DFT results

Crystal  Space group  Case  Functional  Remark  Surface energy per unit area [J m-2]  lab value
(110) WIr2In surface  P4/mmm, No. 123  12.1 Å slab  r2SCAN+SOC  -  2.21  -
(11-20) ordered Cd0.5Hg0.5S surface  R3m, No. 160  8.3 Å slab  PET-OMAD-S (machine-learned potential)  -  0.31  -
AgAlTe2 (silver aluminum telluride)  Pmn21, No. 31  (110) surface plane, 7.9 Å slab  HSE06  -  0.21  -
(100) SrMgZnGe2 surface  I-4m2, No. 119  10.9 Å slab  HSE06  doubtful: it includes the strain energy of another functional's geometry  0.90  -
(10-10) NiAgCu4 surface  P-3m1, No. 164  4.5 Å slab  r2SCAN  -  1.56  -
Hf3ZrIn3  P63/m  (0001) surface, 5.0 Å film  HSE06  doubtful: it includes the strain energy of another functional's geometry  1.26  -
Co3Cu5  R-3m  (11-20) surface, 6.2 Å film  MACE-MPA-0 (machine-learned potential)  -  1.81  -
HfZrGa2  I41md  (110) surface, 5.4 Å film  HSE06  doubtful: it includes the strain energy of another functional's geometry  1.70  -
(10-10) BaPdGe2 surface  R-3m, No. 166  12.4 Å slab  HSE06  doubtful: it includes the strain energy of another functional's geometry  0.81  -
B19 TiAu  Pmma  (100) surface, 9.2 Å film  AM05  doubtful: it includes the strain energy of another functional's geometry  1.92  -
SrTeO4  C2/c  (001) surface, 4.1 Å film  PBEsol  -  0.50  -
CoTi2Si2  P4/mbm  (100) surface, 5.9 Å film  HSEsol  doubtful: it includes the strain energy of another functional's geometry  2.80  -
(11-20) BaPd2Ga surface  R-3m, No. 166  8.8 Å slab  optPBE-vdW  doubtful: it includes the strain energy of another functional's geometry  0.84  -
Au2Sb  P63/mmc  (0001) surface, 8.6 Å film  r2SCAN+SOC  -  1.19  -
(001) TiCu4 surface  Pnma, No. 62  6.4 Å slab  PBEsol  -  2.11  -
(010) Li2Ba2ZrS5 surface  C2/m, No. 12  4.0 Å slab  HISS+SOC  doubtful: it includes the strain energy of another functional's geometry  0.50  -
(010) FePd2Ni6 surface  C2/m, No. 12  5.3 Å slab  HSE03  doubtful: it includes the strain energy of another functional's geometry  1.60  -
(010) MnFeS3 surface  P21/m, No. 11  9.7 Å slab  MACE-MPA-0 (machine-learned potential)  -  0.46  -
Sr3Ga4  Immm  (010) surface, 7.1 Å film  PBEsol  -  0.81  -
(010) AgCu9 surface  C2/m, No. 12  3.6 Å slab  r2SCAN  -  1.61  -
(10-10) Co5Al surface  P-62m, No. 189  3.7 Å slab  SevenNet-0 (machine-learned potential)  -  2.59  -
TiV5W6  Immm  (001) surface, 6.5 Å film  r2SCAN  -  3.18  -
Ba2Si (dibarium silicide)  Pnma, No. 62  (001) surface plane, 19.9 Å slab  r2SCAN  -  0.45  -
Ag  Fm-3m  (311) surface, 4.9 Å film  mBEEF  doubtful: it includes the strain energy of another functional's geometry  0.80  Ag (Fm-3m): mean surface energy 1.14 J/m² (crystal-vapour)
(100) LaAg2Sn2 surface  I4/mmm, No. 139  4.5 Å slab  LDA  doubtful: it includes the strain energy of another functional's geometry  1.08  -
(10-10) CdZn2S3 surface  P31m, No. 157  5.8 Å slab  HSE06  -  0.42  -
CaFeO2Cl  C2/m  (100) surface, 14.1 Å film  r2SCAN  not the ground state  0.74  -
(101) Ti5Co4Al surface  P4/mmm, No. 123  5.7 Å slab  r2SCAN  doubtful  2.52  -
(100) Cs2ZnSnTe4 surface  I-42m, No. 121  9.0 Å slab  HSE06  -  0.14  -
(110) Ta2Ru surface  P4/mmm, No. 123  9.0 Å slab  r2SCAN+D3(BJ)  -  3.04  -
(001) orthorhombic antiperovskite Ba3SiO surface  -  7.4 Å slab  r2SCAN  -  0.41  -
(110) Nb2CrMn surface  Fm-3m, No. 225  10.8 Å slab  PBEsol  -  2.88  -